formula	symmetry	system	experiment	theory	result
silver bismuth bromide (AgBiBr4)	Imma	-	-	r2SCAN+rVV10	average volume per atom 32 Å³ per atom
cesium rubidium selenide (CsRbSe)	P4/nmm	-	-	PBEsol, with HSE06's band energies	percentage of n-type resistivity due to acoustic-phonon scattering, rounded to the nearest 5% 0.0 %; in-plane (basal) mobility of electrons in a uniaxial crystal 45 cm2/V·s
Mg2Pt3AlGe3	I-4m2	-	-	r2SCAN, for the best-conducting or the mean polarisation	Epl of the lowest plasmon mode (best-conducting or average polarization) 16.82 eV
Ra2Pb(BO3)2	C2/m	-	-	r2SCAN meta-GGA	ε_elec from r2SCAN 3.69
SrBi2Po4	R-3m	-	-	r2SCAN+rVV10	crystallographic density Dx 8.42 g/cm3; decomposition energy ΔEd (compound minus competing phases) 49 meV per atom; cohesion energy 2.97 eV per atom
BaInGeH	P3m1	-	-	r2SCAN+rVV10	theoretical Kane parameter Ep for the transition across the lowest direct bandgap 10.92 eV
beryllium palladium sulfide (BePdS2)	P42/mmc	temperature: 300, bands: hse06, carriers: holes, doping: 19	-	strained cells' levels (r2SCAN, without spin-orbit coupling)	deformation potential constant for holes 0.9 eV
copper mercury fluoride (Cu2HgF8)	I422	-	-	r2SCAN+rVV10	net spin moment 0.0 μ_B/atom
thallium titanium oxide (Tl2TiO3)	Pnma	-	-	HSE06 hybrid DFT	theoretical electronic band gap 2.6 eV
Mg3Ga4Se4S5	P-3m1	-	-	r2SCAN+rVV10	average volume per atom 22 Å³ per atom
Sn2SiSF6	P1	-	-	r2SCAN+rVV10 with independent particles and HSE06's gap, at long wavelengths	Δn(ω→0) in the IPA 0.271; long-wavelength refractive index (IPA) 1.93
AlPO4	C2/c	-	AlPO4 (hexagonal, P3121): formation enthalpy = -1734 kJ/mol (298.15 K)	r2SCAN+rVV10	E_f -2.9 eV per atom